Formula; Space group; Theory; Incompressibility [GPa]
K2FeSe2; Ibam; r²SCAN; 25
K2SrNb2O7; I4/mmm; GGA-PBEsol; 103
TiSn4; Cmmm; r²SCAN+D3(BJ); 74
Lu3Si7; Cmmm; MACE-MPA-0 (machine-learned potential); 113
Ba4Pt; Pm-3m; MACE-MPA-0 (machine-learned potential); 18
Mg3Y3Au2Cu; P-62m; PET-OMat-S (machine-learned potential); 63
Ta10FeCo; I4/mmm; SevenNet-0 (machine-learned potential); 205
HfZr5S6; P-62m; r²SCAN; 124
Fe2MnNi; Fm-3m; GGA-PBEsol; 177
MgZrRuRh; P-42m; GGA-PBEsol; 163
Ti4MnMoNi2; P4/mmm; GGA-PBEsol; 181
RbYbSe2; P63/mmc; r²SCAN; 41